DFT results

Se1 Te1 Ti1 [No. 186] by PBEsol+DMFT => maximum PM-phase persistent d-shell moment 0.089 μB, largest equal-time local magnetic moment of any d shell 1.513 μB, mass enhancement m*/m 1.151
MoPt2-type VPt$_{2}$ by PBEsol+DMFT => maximum PM-phase persistent d-shell moment 0.318 μB, largest equal-time local magnetic moment of any d shell 1.910 μB, mass enhancement m*/m 1.268
Mn1 Ni1 Te4 [No. 10] by PBEsol+DMFT => maximum PM-phase persistent d-shell moment 3.335 μB, largest equal-time local magnetic moment of any d shell 3.530 μB
O2 Pb1 V1 [No. 166], +3% uniaxial strain along [1-100] by PBEsol+DMFT => maximum PM-phase persistent d-shell moment 1.952 μB, largest equal-time local magnetic moment of any d shell 2.169 μB